Calculated properties

1. amorphous InGaZnO4 with 6.9 OH per nm², band of the O-H stretch of OH bonded to Ga (one mode per cell) at the reacting site before the step O-H* + O-SiMe2(NMe2)* → (O)2SiMe2* + HNMe2 (earlier: SiMe2(NMe2)2 binds at O-H and loses NMe2 as HNMe2), 1.2 nm² cell: GGA-PBEsol (remark: not checked against measurements; one small patch, and a learned potential made the glass; rough, from few k-points) infrared band strength per cell, summed over the two in-plane axes 76 km/mol
2. cubic Y2O3, calcium–nitrogen complex (Ca_Y–N_O), in its lowest form at each charge: r²SCAN (remark: not checked against measurements) transition level ε(2+/+) measured from the VBM 1.28 eV, pressure dependence of the (+2/+1) level above EV, d(ET − EV)/dP -27 meV/GPa, rate of change with pressure of EC − ET for the (+2/+1) level 54 meV/GPa
3. AlP (F-43m), cleavage on the (111) plane, cut between atomic planes 2.37 Å apart, with Al outermost on one side and P on the other: r2SCAN+rVV10 on r2SCAN geometries (remark: not checked against measurements) peak cohesive stress in unrelaxed cleavage, approximated by the stress at r2SCAN's peak-stress opening 22.4 GPa
4. β-Ga2O3 (C2/m), Sr on Ga's site, octahedral Ga site, charge -1, no free-carrier scattering, 1e20 defects/cm³: HSE06 (partly with r2SCAN force constants) + T-matrix and Boltzmann transport (remark: the same calculation in r2SCAN missed its lab check on dopants that give free carriers; the longest shear waves are probably too slow) mean phonon-defect scattering rate at 1 THz (mass perturbation only) 0.0054 ns⁻¹
5. amorphous phase of In-Ga-Zn-O with 5:1:6 cation stoichiometry, Zn atom (bonded to 4 O; 2.07 Å from the defect) at an O vacancy (charge 0; the missing O was bonded to 4 Zn; nearest metals Zn at 1.6 Å, Zn at 1.6 Å, Zn at 1.7 Å, Zn at 2.1 Å and Ga at 3.5 Å): r²SCAN (remark: not checked against measurements; a learned potential made the glass; with the core hole its sign may differ) Zn 1s XPS binding energy shift (initial-state approximation) referenced to the mean of all Zn sites in the defect-free film 0.18 eV, change in the atom's initial-state Zn 1s binding energy on introducing the defect 0.48 eV
6. reaction Zr(CH3C(CH2)CH3)Cp2Cl* → ZrCp2Cl* + CH3C(CH2)CH3* on Al-terminated D023-ZrAl3(110): RPBE//rev-vdW-DF2 (remark: this method puts whole depositions too far uphill) ΔrE for separately adsorbed species -0.65 eV
7. (0001)-oriented beta-Si3N4 with surface concentrations of 6.0 NH2/nm2 and 6.0 NH/nm2, reaction Ga-N-H* + SiH2Cl2 → Ga-N-SiH2Cl* + HCl (next cycle's ligand exchange; following N-H* + GaMe3 → N-GaMe2* + CH4 and then N-GaMe2* + NH3 → N-GaMe(NH2)* + CH4 and then N-GaMe(NH2)* + NH3 → N-Ga(NH2)2* + CH4; the grafted Ga is bonded to one N and one NH2 of the surface), 1.50 nm² cell: HSE06-D3(BJ)//r2SCAN+rVV10 (remark: not checked against measurements) pre-reaction adsorption energy (negative = energetically favorable) -1.48 eV, net energy change from isolated reactants to isolated products -0.15 eV, overall reaction energy at the most favourable site found (isolated reactants → isolated products) -0.22 eV, reaction energy from isolated reactants to adsorbed products (before desorption) -1.31 eV, desorption energy of the gas-phase product 1.16 eV
8. Si-terminated C49-TiSi2(021) with subsurface interstitial N, axes a < c < b, the most weakly bound atom of an adsorbed layer of 9.8 N atoms/nm² (8 per cell), with the others left on the surface, most stable site 2.37 to 4.73 Å deep: BEEF-vdW on rescaled rev-vdW-DF2 geometries (remark: the same calculation in rev-vdW-DF2 missed its lab check on pure metals; the real surface would probably be partly covered by its own adatoms; the layer reconstructs the surface, and other reconstructions may be lower; reference state: metastable, as a structure with one of the layer's atoms under the surface lies lower) energy referenced to nitrogen adsorbed on the surface 1.55 eV
9. organosilicate glass (SiCOH) in porous form (methyl:Si = 2:3, cell formula Si27C18O45H54), reaction Si-O + CH3OH → Si-OCH3 + H-O of one molecule with one Si-O bond, at one 1.61 Å bond picked as typical, with the attacked Si bonded to 4 O, and the leaving O to 2 Si at an angle of 143° to the bond: r2SCAN+rVV10 (remark: barely checked against measurements; the glass is a bond-switching model; probably about 0.2 eV too low, to judge by coupled cluster on molecules; the highest of 2 saddles) transition state energy ETS (referenced to the free gas and pristine glass) 1.22 eV, E_act with respect to the molecule's most favorable state next to the bond 1.75 eV
10. gas-phase oxidative addition CoCp(CO) + HBr → CoHCpBr(CO): r2SCAN-D4//ωB97X-D3(BJ) (remark: the same calculation in ωB97M-V missed its lab check on transition metals' reaction enthalpies; a species has a lower, rearranged form) molar reaction enthalpy ΔrH at T = 298 K -117.9 kJ mol⁻¹
11. AlN(10-10), with one NH2 on each top Al and one H on each top N, reaction N-H* + N-AlCl2* → (N)2AlCl* + HCl (later ligand exchange; following N-H* + AlCl3 → N-AlCl2* + HCl; the grafted Al is bonded to one N and two NH2 of the surface), 0.93 nm² cell: RPBE//r2SCAN+rVV10 (remark: r2SCAN+rVV10 missed its lab check on barriers; may be largely strain; other bonds change too; the path ends above the lowest product, and the step's own rise may be far lower; the saddle may be that of another motion) overall energy barrier including desorption (largest rise from any state to a later one) 2.25 eV
12. the reactant complex of the gas-phase protolysis RhCl3 + PH3 → Rh(PH2)Cl2 + HCl, singlet: ωB97X-D3(BJ) (remark: a ground state's spin is unsure) entropy minus the summed entropies of the isolated reactants, all at 1 bar and 298 K -151.3 J/(mol K)
13. α-quartz SiO2 (P3221, No. 154), germanium–sodium complex (Ge_Si–Na_i), net spin 0 μB at charge +1 and 1 μB at charge 0, in a metastable form at charge 0: HSE (remark: one charge is never the lowest (negative U); such values missed their lab check) relaxation energy in charge state +1, from the equilibrium geometry of charge state 0 2.55 eV, HR factor, q = +1, starting at the q = 0 geometry 85, effective phonon frequency ħΩ for charge state +1 in the +1/0 configuration coordinate diagram 27 meV, effective phonon frequency ħΩ for charge state 0 in the +1/0 configuration coordinate diagram 30 meV, photoluminescence linewidth at 0 K for recombination of a valence-band hole with the defect in charge state 0 0.72 eV
14. ZrO2:Ti (Pca2₁, Ti on 12.5% of cation sites), (111) film at +2% biaxial strain, one quasi-random Zr28Ti4O64 cell, uniform polarization reversal with oxygen crossing the cation planes, through Pbcm: GGA-PBEsol (remark: not checked against measurements; the polar phase is strongly distorted) polarization switching barrier 135.8 meV per formula unit, ΔE between final and initial polarization states, E_final − E_initial, with dopants kept on their original sites 6.3 meV per formula unit, half of the polarisation reversal 2P_s along the c-axis 82.2 μC/cm²
15. amorphous ternary oxide containing gallium and zinc in a mole ratio of 2 to 1, O atom (bonded to 2 Ga and 2 Zn at 1.86 to 2.14 Å), defect-free, quenched sample 5: r2SCAN with semicore states (remark: such values missed their lab check; a learned potential made the glass) C_Q(¹⁷O) 1.79 MHz
16. AlF3, recoiling F atom, α-AlF3 structure, bonded to 2 Al, 176-atom cell at 0 K, kicked about 3° off [11-20], 39° from pointing at a bonded neighbour, on a line that passes 0.2 Å from the F atom 4.8 Å ahead, one trajectory after a recoil of 22.6 eV: r2SCAN molecular dynamics E_kin of the PKA at 2.97 fs 20.75 eV, E_kin of the PKA at 4.46 fs 18.14 eV, E_kin of the PKA at 6 fs 15.03 eV, E_kin of the PKA at 9.4 fs 10.28 eV, E_kin of the PKA at 13.51 fs 7.03 eV, E_kin of the PKA at 19.87 fs 5.43 eV